According to r2SCAN, the beta-NaFeO2-type zinc germanium nitride(100) surface has an ionization potential (IP) of 5.6 eV.

According to r2SCAN, the (211) surface of RuSb2O6 (P42/mnm) has an ionization potential (IP) of 5.4 eV.

According to r²SCAN+rVV10, the (110) surface of LaBiO2Te (Cmcm) has an ionization potential (IP) of 4.8 eV.

At the r2SCAN level, the orthorhombic KNa2Pb3Mg3In3Se12(310) surface (#74) shows an ionization potential (IP) of 4.9 eV.

At the r2SCAN level, the (0001) surface of RbCu3O2 (P-3m1) shows an ionization potential (IP) of 2.2 eV.

At the r²SCAN+rVV10 level, the monoclinic potassium molybdate(001) surface (#12) shows an ionization potential (IP) of 6.9 eV.

At the r2SCAN level, the (001) surface of AcHO (P4/nmm) shows an ionization potential (IP) of 5.2 eV.

According to r2SCAN, the monoclinic aluminum arsenate(010) surface (#13) has an ionization potential (IP) of 8.6 eV.